Q: What does Boltzmann equation in PET-MAD, on a structure that the potential relaxed and DFT didn't give for Th2CN4 [Cmce] (temperature: 300)?
A: The mean width of the phonons, as a share of their frequency, at 300 K by the Boltzmann equation in a learned potential is 21.55 %.